We ran HISS on interstitial H next to interstitial N in monoclinic HfO2 (P21/c) (net spin 0 μB at charge +2 and 1 μB at charge +1, in a metastable form at charge +2) (remark: one charge is never the lowest (negative U); one vibration describes it poorly; from an extrapolated curve; such barriers missed their lab check, and real ones can be far lower) and found that its E_b,n (classical, CC diagram, q = +2 before capture) is 0.31 eV and its activation barrier for capture of an electron at charge +2, Marcus model is 0.01 eV.